DFT results

Al₂PSb (P-4m2)
functional: GGA-PBEsol
V/N: 24.6 Å3/atom

(110) thortveitite-type cadmium pyrovanadate surface, thickness t = 11.1 Å
functional: GGA-PBE
ionization potential (IP): 7.22 eV

Cu2CdSnO4 (P312), neutral Cu vacancy, 24-atom cell
functional: r²SCAN
remark: doubtful
density of states N(E) averaged over approximately EF ± 0.4 eV: 0.275 states/eV per atom

Ti₂AlN (P6₃/mmc), substitutional Ge impurity at the Al site (GeAl), on 1 of 8 sublattice sites
functional: PET-OMAD-S (machine-learned potential)
substitution energy: -0.33 eV

wulfenite (lead molybdenum oxide), (001)-oriented surface, thickness t = 9.2 Å
functional: GGA-PBE
mean nearest-neighbour distance: 1.917 Å
geometric slab thickness excluding atomic radii: 7.944 Å
shortest interatomic contact: 1.751 Å

LaAu (Cmcm), (010) surface, 5.7 Å film
functional: vdW-DF
density of states N(E) averaged over approximately EF ± 0.2 eV: 1.299 states/eV per atom

TiO2-II (Pbcn), (010) surface, 11.0 Å film
functional: revPBE
remark: doubtful: it includes the strain energy of another functional's geometry
γ_surf: 0.56 J/m²
experiment: TiO2 (rutile, P42/mnm): mean surface energy = 2.2 J/m² (anhydrous surface)

(11-20) delafossite AuAlO₂ surface (R-3m), thickness t = 7.2 Å
functional: GGA-PBEsol
mean nearest-neighbour distance: 1.894 Å
geometric slab thickness excluding atomic radii: 5.893 Å
shortest interatomic contact: 1.780 Å